According to DFT (PBEsol), AgCu2AuSn2 (space group I4mm, #107) (+3.6% shear strain between [110] and [001]) has a lowest zone-center optical phonon frequency (negative if imaginary) of 48.09 cm⁻¹. According to rMGGAC, InGa2AlSb4 (space group Cm) has a theoretical electronic band gap of 1.22 eV. According to rSCAN, ZnIn2S2TeSe (space group P1) (remark: doubtful: it includes the strain energy of another functional's geometry) has an E_f of -0.71 eV/atom. At the MACE-MPA-0 (machine-learned potential) level, Mo4CoSi (space group I422, #97) shows a C44 of 97.13 GPa, an isotropic Poisson ratio (VRH) of 0.353, a longitudinal wave speed cL in a polycrystal of 6.536 km/s, an isotropic aggregate VS of 3.119 km/s and a Debye temperature from elastic wave velocities of 432.2 K. According to DFT (r2SCAN), In2GaAs2Bi (space group Cm, #8) has an E_f of -0.25 eV/atom. According to LDA (VWN), Tl3IBr2 (space group Immm, #71) (remark: doubtful) has a hole effective mass mh* harmonically averaged over directions of 0.382 m_0. At the DFT (LDA) level, CaMg3 (space group Fm-3m) shows a theoretical electronic band gap of 0.00 eV. At the PET-OMat-S (machine-learned potential) level, CaNa2SiSTe3 (space group Cm, #8) (remark: without LO-TO splitting) shows a highest Γ-point phonon frequency of 479 cm⁻¹.